| Crystal | Symmetry | Method | Result |
|---|---|---|---|
| L12 TiZn3 | Pm-3m | optB88-vdW | stiffness matrix element C44 78.74 GPa; Hill-averaged Poisson ratio 0.289; v_L (polycrystal) 4.955 km/s; polycrystalline shear wave velocity 2.700 km/s; Debye characteristic temperature from elastic data 365.0 K |
| CaAu2Cd | #225 | PBEsol | stiffness matrix element C44 30.68 GPa; Hill-averaged Poisson ratio 0.386; v_L (polycrystal) 3.054 km/s; polycrystalline shear wave velocity 1.314 km/s; Debye characteristic temperature from elastic data 161.9 K |
| half-Heusler TiFeTe | - | PBEsol | stiffness matrix element C44 70.27 GPa; Hill-averaged Poisson ratio 0.284; v_L (polycrystal) 5.896 km/s; polycrystalline shear wave velocity 3.239 km/s; Debye characteristic temperature from elastic data 423.6 K |
| Ti3Nb2N5 | #166 | PET-MAD-S 1.6 (machine-learned potential) | stiffness matrix element C44 178.6 GPa |